First-principles data

AsTeU [P4/nmm], point defect P<sub>Te</sub>, on 1 of 8 sublattice sites by DFT-PBEsol → density of states N(E) averaged over approximately E<sub>F</sub> ± 0.4 eV 2.110 states/eV per atom, spin polarization near E<sub>F</sub> 81.76 %, net spin magnetic moment per cell 17.48 μB, largest local magnetic moment (spin contribution) 2.037 μB